Calculations on a (10-10) slab of Pd1 Se2 Zr6 (about 13 Å thick (on the ordered crystal's own axes), with Sn for the outermost Zr) with HSE06 yield a calculated band gap of 0.00 eV.
Calculations on orthorhombic Nb1 Ni4(001) [Imma, No. 74] (18.3 Å film) with LDA yield a calculated band gap of 0.00 eV.
With HISS, we obtain for a (110) slab of Nb1 Pd2 Zr3 (about 10 Å thick ({110} on the underlying cubic axes), with Ni for the outermost Pd) a calculated band gap of 0.00 eV.
With r2SCAN+D3(BJ), we obtain for rhombohedral Bi2 S2 Te1 [R3m, No. 160] a calculated band gap of 0.92 eV.